a Pca2_1 HfO2 (110) slab in vacuum (8 cation layers) (biaxially strained by +3%, bare surfaces, polar axis [001]) was studied in r2SCAN+rVV10 (remark: not checked against measurements), where its effective coordination number in cation layer 1 (counted from the surface, mean of both faces) equals 5.1, its effective coordination number in cation layer 2 (counted from the surface, mean of both faces) equals 6.4, its effective coordination number in cation layer 3 (counted from the surface, mean of both faces) equals 6.7 and its effective coordination number in cation layer 4 (counted from the surface, mean of both faces) equals 6.6. Within r2SCAN+rVV10, a Pca2_1 Hf0.5Zr0.5O2 (011) slab in vacuum (8 cation layers) (polar c axis, layer-by-layer Hf/Zr ordering, 1 adsorbed HCl per face per 37 Å² surface unit cell) (remark: not checked against measurements; it may have no barrier to the lower form; only metastable) is found to have an effective coordination number in cation layer 1 (counted from the polarization's positive face) of 5.7, an effective coordination number in cation layer 2 (counted from the polarization's positive face) of 6.8, an effective coordination number in cation layer 3 (counted from the polarization's positive face) of 6.4, an effective coordination number in cation layer 4 (counted from the polarization's positive face) of 6.4, an effective coordination number in cation layer 5 (counted from the polarization's positive face) of 6.3 and an effective coordination number in cation layer 6 (counted from the polarization's positive face) of 6.6. a Pca2_1 ZrO2 (111) slab in vacuum (5 cation layers) (c as the polar axis, biaxial strain of -3%, no adsorbates, positive and negative faces defined by the unrelaxed slab's polarization) was studied in r2SCAN+rVV10 (remark: not checked against measurements; the film left that phase as it relaxed, and what it became depends on the search), where its effective coordination number in cation layer 1 (counted from the polarization's positive face) equals 6.5, its effective coordination number in cation layer 2 (counted from the polarization's positive face) equals 7.2, its effective coordination number in cation layer 3 (counted from the polarization's positive face) equals 7.0, its effective coordination number in cation layer 4 (counted from the polarization's positive face) equals 7.2 and its effective coordination number in cation layer 5 (counted from the polarization's positive face) equals 6.5.